At the r2SCAN level, Br3ClIn4 (space group Cm) shows a cell volume per atom of 32.0 Å3/atom.
According to rev-vdW-DF2, Se3Te5W4 (space group Pm) has a ΔHf of -0.14 eV atom⁻¹.
According to r²SCAN+SOC, a neutral Ta vacancy in TaNbRu6 (space group C2/m) (32-atom cell) has a near-Fermi-level density of states (DOS, window half-width ≈ 0.4 eV) of 1.082 states/eV per atom.
At the vdW-DF2 level, the (010) facet of InN2Sc (space group C2/m) (6.5 Å film) shows an ionization potential of 4.54 eV.
At the TPSS level, the neutral oxygen vacancy (site 2 of 2) in Au4CaO8Sr (space group I-4) (28-atom cell, from the pure elements) (remark: doubtful: it includes the strain energy of another functional's geometry) shows a defect formation enthalpy ΔHf of 1.81 eV.
At the PBEsol level, BaHf2O6Sr (space group I-42m) shows a cell volume per atom of 13.9 Å3/atom.
According to r2SCAN, the (110) facet of GaLiSe2 (space group I-42d) (8.3 Å film) has an ionization potential of 6.31 eV.
At the PBE level, Ga substituting for Si (site 4 of 5) in TaSi5C6 (space group P3m1) (1 in 20) shows a near-Fermi-level density of states (DOS, window half-width ≈ 0.4 eV) of 0.178 states/eV per atom.
According to PBE, a neutral germanium-on-nitrogen antisite (site 2 of 4) in GeMg2N4Si (space group Pc) (32-atom cell) has a total magnetic moment per cell of 1 μ_B and a maximum site-projected spin moment of 0.308 μ_B.
According to PBEsol, NaO4Re (space group I4_1/a) (remark: doubtful: the run may have ended in a false, metastable or unconverged electronic or spin state) has a ⟨ε∞⟩ of 3.742.
At the PBE level, AsBr3Mg6P2 (space group R32) shows a cell volume per atom of 25.5 Å3/atom.
According to PBEsol, the (100) facet of Al3CuGd (space group I4mm) (8.3 Å film) has a net magnetic moment μ of 1.44 μB/atom.